compound & space group & system & functional & remark & isotropic ²⁹Si hyperfine coupling a [MHz] & axial ²⁹Si hyperfine coupling b (A∥ = a + 2b) [MHz] \\
\hline
Si (elemental silicon) & - & S–F complex (S$_{Si}$–F$_{i}$), charge 0, spin 1/2, about Cs symmetry, nucleus: Si with 4 Si at 2.36 to 2.37 Å, 5.88 Å from the atom with the most spin, mean of 2 alike & r2SCAN on HSE06 geometries & probably depends on the cell's size; sensitive to the k-mesh; the isotropic part lacks core polarization & -20.8 & -0.36 \\
3C-SiC & F-43m & Cu on Si's site, 3C polytype, charge +1, spin 1, about C3v symmetry, nucleus: Si with 4 C at 1.87 to 1.90 Å, 3.13 Å from the atom with the most spin, mean of 3 alike & DD-PBE0 on HSE06 geometries & the isotropic part lacks core polarization & -2.28 & -0.50 \\
alpha-quartz SiO2 & P3221 & Hf on Si's site next to Zr on Si's site, charge +1, spin 1/2, about C1 symmetry, nucleus: Si with 4 O at 1.59 to 1.63 Å, 3.53 Å from the atom with the most spin & r2SCAN on HSE06 geometries & the isotropic part lacks core polarization & 4.30 & -0.40 \\
beta-trisilicon tetranitride & - & Si-site Cd (Cd$_{Si}$), charge -1, spin 1/2, about Cs symmetry, nucleus: Si with 4 N at 1.73 to 1.74 Å, 3.3 Å from the atom with the most spin, mean of 2 alike & PBEsol on HSE06 geometries & the isotropic part lacks core polarization & 3.16 & -0.38 \\